Q: What does HSE give for an N vacancy with added S near the interface of SiO2 on Si3N4 (1.1 Å into the amorphous SiO2 from interface 1) (remark: one site in one model; shallow levels aren't counted)?
A: The equilibrium charge state for EF = E_VBM of a-Si3N4 is 1 e and the stable defect charge for the Fermi level at the bottom of the conduction band of amorphous Si3N4 is -1 e.